formula  symmetry  theory  result
AlO<sub>8</sub>RbW<sub>2</sub>  P-3m1  DFT (r2SCAN)  mean Rb Bader volume 25.2 Å^3; mean Al Bader volume 3.2 Å^3; mean W Bader volume 12.1 Å^3; mean O Bader volume 17.7 Å^3
Au<sub>4</sub>LaPt<sub>2</sub>  I4/mmm  DFT (r2SCAN)  mean La Bader volume 19.6 Å^3; mean Pt Bader volume 18.5 Å^3; mean Au Bader volume 19.4 Å^3
AtBr<sub>5</sub>Tl<sub>6</sub>  C2/m  r2SCAN+rVV10  mean Tl Bader volume 33.1 Å^3; mean At Bader volume 52.0 Å^3; mean Br Bader volume 39.0 Å^3
Cl<sub>2</sub>La<sub>4</sub>OsRh  P2/m  r2SCAN+rVV10  mean La Bader volume 24.3 Å^3; mean Os Bader volume 32.1 Å^3; mean Rh Bader volume 30.6 Å^3; mean Cl Bader volume 30.7 Å^3
ordered TiIn<sub>0.75</sub>Ga<sub>0.25</sub>  P4/mmm  DFT (r2SCAN)  mean Ti Bader volume 13.5 Å^3; mean In Bader volume 24.0 Å^3; mean Ga Bader volume 19.9 Å^3
AuBi<sub>2</sub>Rb<sub>5</sub>  R-3m  r2SCAN+rVV10  mean Rb Bader volume 32.9 Å^3; mean Au Bader volume 41.4 Å^3; mean Bi Bader volume 63.6 Å^3
TaNb4Zn  P4/mmm  DFT (r2SCAN)  mean Ta Bader volume 18.8 Å^3; mean Nb Bader volume 17.3 Å^3; mean Zn Bader volume 15.9 Å^3
C<sub>8</sub>H<sub>24</sub>AuIP<sub>2</sub>  Cmcm  r2SCAN+rVV10  mean Au Bader volume 24.1 Å^3; mean C Bader volume 12.2 Å^3; mean P Bader volume 10.1 Å^3; mean H Bader volume 6.4 Å^3; mean I Bader volume 53.4 Å^3
AuMg<sub>6</sub>Zn<sub>5</sub>  P2/m  DFT (r2SCAN)  mean Mg Bader volume 6.2 Å^3; mean Au Bader volume 34.8 Å^3; mean Zn Bader volume 27.2 Å^3
La<sub>4</sub>PS<sub>2</sub>Te  P2/m  r2SCAN+rVV10  mean La Bader volume 23.1 Å^3; mean P Bader volume 32.8 Å^3; mean Te Bader volume 39.3 Å^3; mean S Bader volume 29.3 Å^3
KPbPSe4  P21/m  r2SCAN+rVV10  mean K Bader volume 22.0 Å^3; mean Pb Bader volume 25.0 Å^3; mean P Bader volume 14.3 Å^3; mean Se Bader volume 34.8 Å^3
X1-Tm2SiO5  -  DFT (r2SCAN)  mean Tm Bader volume 12.1 Å^3; mean Si Bader volume 2.9 Å^3; mean O Bader volume 13.9 Å^3